PET-OMat-S (machine-learned potential) run on La2Hf in Immm, No. 71 finished: average volume per atom = 31.0 Å^3/atom
PET-MAD-S 1.6 (machine-learned potential) run on La8SiGeP4Se2 in P-1, No. 2 finished: ΔH_f = -1.69 eV/atom
mBEEF run on La4AgZn2Al in R-3m, No. 166, (10-10)-oriented surface, film thickness 6.1 Å finished: density of electronic states g(E) within roughly 0.2 eV on either side of the Fermi level = 0.884 states/eV per atom
PET-MAD-S 1.6 (machine-learned potential) run on RhPd2Cu5 in I4/mmm, No. 139, (100)-oriented surface, film thickness 3.8 Å finished: surface energy γ = 1.82 J m⁻²
r2SCAN+rVV10 run on Hf3Zr2VN6 in P4mm, neutral Hf vacancy (site 3 of 3), 48-atom cell, from the pure elements (remark: not the ground state; doubtful: it includes the strain energy of another functional's geometry) finished: ΔE_f = 3.99 eV
HISS run on Pd5Ni in P4/mmm, No. 123, (101)-oriented surface, film thickness 10.6 Å (remark: doubtful: it includes the strain energy of another functional's geometry) finished: surface energy γ = 1.21 J m⁻²
SevenNet-l3i5+D3(BJ) (machine-learned potential) run on scandium(III) selenide in R-3c, No. 167 finished: Hill shear modulus = 23.72 GPa, Hill-averaged Young's modulus = 64.21 GPa, C11 = 101.6 GPa, C12 = 57.58 GPa, C13 = 58.78 GPa, C33 = 105.3 GPa
r²SCAN run on Ti5Ni5Ge6 in Pm, neutral Ge-on-Ni antisite (site 2 of 4), 32-atom cell finished: density of electronic states g(E) within roughly 0.4 eV on either side of the Fermi level = 0.564 states/eV per atom
PBEsol run on Sc2IrPt in P4/mmm, No. 123, (110)-oriented surface, film thickness 9.1 Å (remark: doubtful) finished: density of electronic states g(E) within roughly 0.2 eV on either side of the Fermi level = 0.613 states/eV per atom
r2SCAN+SOC run on ScTi4Ir5 in P4/mmm, (101) surface, 8.7 Å film finished: vacuum work function = 3.85 eV
HSE12 run on HfZrSbAs in P-6m2, No. 187, neutral As vacancy defect, supercell of 32 atoms finished: density of electronic states g(E) within roughly 0.4 eV on either side of the Fermi level = 0.363 states/eV per atom
HISS run on vacancy-ordered double perovskite potassium hexachlorotitanate, (111)-oriented surface, film thickness 11.2 Å finished: E_vac − E_CBM = 4.06 eV